{"formula": "NiHf2AsP", "sg": "P6_3/mmc", "case": "(10-10) facet, 13.0 Å thick layer", "xc": "r²SCAN", "average nearest-neighbour interatomic distance [Å]": 2.441, "film thickness t from the outermost nuclear positions [Å]": 11.64, "shortest nearest-neighbor distance [Å]": 2.103}
{"formula": "Cu4MnSc5", "sg": "P4/mmm", "case": "(110) facet, 9.0 Å thick layer", "xc": "r²SCAN", "average nearest-neighbour interatomic distance [Å]": 2.659, "film thickness t from the outermost nuclear positions [Å]": 7.045, "shortest nearest-neighbor distance [Å]": 2.631}
{"formula": "ZnMgSr2", "sg": "Fm-3m", "case": "(110) facet, 5.6 Å thick layer", "xc": "r²SCAN", "average nearest-neighbour interatomic distance [Å]": 3.215, "film thickness t from the outermost nuclear positions [Å]": 3.079, "shortest nearest-neighbor distance [Å]": 3.154}
{"formula": "VTi4Ge3", "sg": "I4/mcm", "case": "(101) facet, 4.4 Å thick layer", "xc": "r²SCAN", "average nearest-neighbour interatomic distance [Å]": 2.514, "film thickness t from the outermost nuclear positions [Å]": 3.049, "shortest nearest-neighbor distance [Å]": 2.189}
{"formula": "NiTaP", "sg": "Pnma", "case": "(100) facet, 9.1 Å thick layer", "xc": "r²SCAN", "average nearest-neighbour interatomic distance [Å]": 2.343, "film thickness t from the outermost nuclear positions [Å]": 8.645, "shortest nearest-neighbor distance [Å]": 2.171}
{"formula": "KLi2AsBr6", "sg": "R-3", "case": "(11-20) surface, 10.0 Å film", "xc": "GGA-PBEsol", "average nearest-neighbour interatomic distance [Å]": 2.615, "film thickness t from the outermost nuclear positions [Å]": 9.197, "shortest nearest-neighbor distance [Å]": 2.453}
{"formula": "RhFeTi4", "sg": "P4/mmm", "case": "(110) facet, 6.4 Å thick layer", "xc": "r²SCAN", "average nearest-neighbour interatomic distance [Å]": 2.523, "film thickness t from the outermost nuclear positions [Å]": 4.281, "shortest nearest-neighbor distance [Å]": 2.421}
{"formula": "NiPdCa3", "sg": "P2_1/m", "case": "(010) facet, 6.2 Å thick layer", "xc": "r²SCAN", "average nearest-neighbour interatomic distance [Å]": 2.699, "film thickness t from the outermost nuclear positions [Å]": 5.883, "shortest nearest-neighbor distance [Å]": 2.222}
{"formula": "Al2RhNb", "sg": "P4/mmm", "case": "(110) facet, 10.4 Å thick layer", "xc": "r²SCAN", "average nearest-neighbour interatomic distance [Å]": 2.594, "film thickness t from the outermost nuclear positions [Å]": 8.390, "shortest nearest-neighbor distance [Å]": 2.509}
{"formula": "ZrPdSn", "sg": "Pnma", "case": "(010) surface, 6.8 Å film", "xc": "GGA-PBEsol", "average nearest-neighbour interatomic distance [Å]": 2.742, "film thickness t from the outermost nuclear positions [Å]": 5.009, "shortest nearest-neighbor distance [Å]": 2.611}
{"formula": "Ni3Ti5", "sg": "P4/mmm", "case": "(110) facet, 8.4 Å thick layer", "xc": "r²SCAN", "average nearest-neighbour interatomic distance [Å]": 2.431, "film thickness t from the outermost nuclear positions [Å]": 6.788, "shortest nearest-neighbor distance [Å]": 2.365}
{"formula": "MgCdZn2O4", "sg": "I-4m2", "case": "(100) surface, 6.6 Å film", "xc": "HSE", "average nearest-neighbour interatomic distance [Å]": 2.093, "film thickness t from the outermost nuclear positions [Å]": 4.713, "shortest nearest-neighbor distance [Å]": 2.017}
{"formula": "μ-Fe7Ta6", "case": "(10-11) facet, 12.3 Å thick layer", "xc": "r²SCAN", "average nearest-neighbour interatomic distance [Å]": 2.563, "film thickness t from the outermost nuclear positions [Å]": 11.91, "shortest nearest-neighbor distance [Å]": 2.372}
{"formula": "Ag5Pt", "sg": "P-62m", "case": "(10-10) facet, 17.0 Å thick layer", "xc": "r²SCAN", "average nearest-neighbour interatomic distance [Å]": 2.809, "film thickness t from the outermost nuclear positions [Å]": 15.65, "shortest nearest-neighbor distance [Å]": 2.776}
{"formula": "TlNdS2", "sg": "R-3m", "case": "(11-20) facet, 4.1 Å thick layer", "xc": "GGA-PBEsol", "average nearest-neighbour interatomic distance [Å]": 2.711, "film thickness t from the outermost nuclear positions [Å]": 2.071, "shortest nearest-neighbor distance [Å]": 2.638}
{"formula": "NbWMo4", "sg": "Cmm2", "case": "(100) surface, 7.9 Å film", "xc": "r²SCAN", "average nearest-neighbour interatomic distance [Å]": 2.539, "film thickness t from the outermost nuclear positions [Å]": 6.347, "shortest nearest-neighbor distance [Å]": 2.418}
{"formula": "InZnHfSc", "sg": "P4mm", "case": "(110) facet, 4.5 Å thick layer", "xc": "r²SCAN", "average nearest-neighbour interatomic distance [Å]": 2.820, "film thickness t from the outermost nuclear positions [Å]": 2.501, "shortest nearest-neighbor distance [Å]": 2.702}
{"formula": "Sc2C", "sg": "P-3m1", "case": "(11-20) surface, 6.6 Å film", "xc": "r²SCAN", "average nearest-neighbour interatomic distance [Å]": 2.131, "film thickness t from the outermost nuclear positions [Å]": 4.887, "shortest nearest-neighbor distance [Å]": 2.104}
{"formula": "CoRuTa2Si2", "sg": "R-3m", "case": "(11-20) facet, 5.9 Å thick layer", "xc": "r²SCAN", "average nearest-neighbour interatomic distance [Å]": 2.416, "film thickness t from the outermost nuclear positions [Å]": 3.913, "shortest nearest-neighbor distance [Å]": 2.367}
{"formula": "AgCo5Ti4", "sg": "P4/mmm", "case": "(110) facet, 6.3 Å thick layer", "xc": "r²SCAN", "average nearest-neighbour interatomic distance [Å]": 2.425, "film thickness t from the outermost nuclear positions [Å]": 4.307, "shortest nearest-neighbor distance [Å]": 2.263}
{"formula": "Co5Ti", "sg": "Cmmm", "case": "(100) facet, 3.5 Å thick layer", "xc": "r²SCAN", "remark": "doubtful", "average nearest-neighbour interatomic distance [Å]": 2.405, "film thickness t from the outermost nuclear positions [Å]": 2.478, "shortest nearest-neighbor distance [Å]": 2.357}
{"formula": "CsIBr2", "sg": "R-3m", "case": "(10-10) surface, 7.4 Å film", "xc": "HSE", "average nearest-neighbour interatomic distance [Å]": 2.940, "film thickness t from the outermost nuclear positions [Å]": 6.052, "shortest nearest-neighbor distance [Å]": 2.598}
{"formula": "MgRb2ClBr3", "sg": "Immm", "case": "(100) facet, 7.5 Å thick layer", "xc": "HSE", "average nearest-neighbour interatomic distance [Å]": 2.836, "film thickness t from the outermost nuclear positions [Å]": 5.618, "shortest nearest-neighbor distance [Å]": 2.419}
{"formula": "IrCeSb", "sg": "Pnma", "case": "(010) facet, 9.1 Å thick layer", "xc": "r²SCAN", "average nearest-neighbour interatomic distance [Å]": 2.708, "film thickness t from the outermost nuclear positions [Å]": 7.562, "shortest nearest-neighbor distance [Å]": 2.634}